Computed values

According to r²SCAN+rVV10, Cs4Pt3O3(TeO3)2 [P31m, #157] has a formation enthalpy of -1.16 eV/atom.
According to SCAN, Cr2RhO6 [Cmmm, #65] has a magnetic moment of 0.37 μB/atom.
According to the study of doping limits (r²SCAN+rVV10, against HSE06's band edges), Y3AsTe3 [I4132, #214] has an E_F − E_V at the p-type doping limit of 0.21 eV and an n-type doping limit below the conduction band minimum of -1.14 eV.
At the DFT-r2SCAN level, the (001) face of Ca13Pb2Ti15Tc2O48 [P1, #1] (remark: may be polar) shows a surface energy σ of 1.05 J/m2.
According to DFT-HSE06, Mg2AlGeAs3Te [P21, #4] has a formation enthalpy of -0.51 eV/atom.
According to DFT-HSE06, Ca2Y2O5 [R-3m, #166] has a theoretical electronic band gap of 5.51 eV.
In the lab, TiO2 (phase not stated) shows a cohesive energy of 456 kcal/mol (total bonding energy per mole of formula units). In the lab, TiO2 (rutile, P42/mnm) shows a density of 4.2 g/cm³. At the DFT-r2SCAN level, TiO2 [Pbca, #61] shows a crystal density of 4.67 g/cm3, an E_compound − E_competing phases of 63 meV per atom and a cohesive energy E_c of 6.72 eV/atom.
At the the study of adsorption in HSE06 (starting from r²SCAN+rVV10's structures) level, the (10-1) surface of NaAgNi2V2O8 [P21/m] shows a ΔE_ads(CO) at the HSE06 level of -0.66 eV.
According to r²SCAN+rVV10, the (116) face of chalcopyrite GaSb0.5As0.5 has a surface energy σ of 0.87 J/m2.
At the r²SCAN+rVV10 level, the (10-11) face of (COS)(CO2)7 [R3, #146] shows a surface energy σ of 0.09 J/m2.
At the DFT-r2SCAN level, the (103) face of La3Ni8P8 [P4/mmm, #123] (spin-paired calculation) shows a work function Φ of 4.36 eV.
According to DFT-r2SCAN, ordered Cs0.5Na0.5Zr3CoP2S2 [R-3m, #166] has an E_surf for the lowest-energy termination of the most easily formed face of 0.36 J/m2 and a work function Φ for the most stable facet and termination of 1.85 eV.
According to r²SCAN+rVV10, Ga3AsSe3 [Pc, #7] has a magnetic moment of 0.00 μB/atom.
At the DFT-r2SCAN level, Li6UZr2N6 [P-31m] shows a volume of 10.6 Å^3/atom.
According to DFT-r2SCAN, Ta2Ir5Pd [P4/mmm, #123] has a bulk modulus B_0 of 328 GPa.
According to DFT-HSE06, PmCdF5 [P-1, #2] (remark: 4f levels left out) has a theoretical electronic band gap of 6.17 eV.